gaseous MoHF, name: fluorohydridomolybdenum by ωB97M-V//ωB97X-D3(BJ) → Mo 5s character of the added electron's orbital in the geometry-optimised anion 54 %, Mo 4d character of the added electron's orbital in the geometry-optimised anion 44 %, r.m.s. radius of the attached electron's orbital in the geometry-optimised anion 1.8 Å